PBE0-D3(BJ) run on the gas-phase reaction Al(allyl)Me2 → AlMe2 + allyl finished: shortest Al-C distance to the leaving ligand in the reactant = 2.039 Å, longest Al-C distance to the leaving ligand in the reactant = 2.472 Å, total Wiberg-Mayer bond order to the leaving ligand = 1.02, Bader charge on the leaving ligand in the reactant = -0.78 e, electronic dissociation energy to unrelaxed fragments = 325 kJ/mol
PBE0-D3(BJ) run on gas-phase reaction AlMeCl2(C2H4) → AlMeCl2 + C2H4 finished: shortest Al-C distance to the leaving ligand in the reactant = 2.542 Å, longest Al-C distance to the leaving ligand in the reactant = 2.594 Å, total Wiberg-Mayer bond order to the leaving ligand = 0.28, relaxed force constant of the bond that breaks = 23 N/m, Bader charge on the leaving ligand in the reactant = 0.02 e, electronic dissociation energy to unrelaxed fragments = 71 kJ/mol